1. Bi₄InBa (F4̄3m, no. 216), Mg_{In}, 1 in 4: PBEsol substitution energy 0.29 eV
2. Al₂Au₂MgBa (P3̄m1, no. 164), La_{Ba}, 1 in 9: PET-OMat-S (machine-learned potential) substitution energy -0.17 eV